Compound	Symmetry	Case	Method	Strain perpendicular to the (001) plane [%]
Zr3HfO8	P-4m2	+1.5% biaxial strain in the (001) plane	PBEsol	-0.580
WCrO6	No. 123	-1% biaxial strain in the (001) plane	r²SCAN	0.216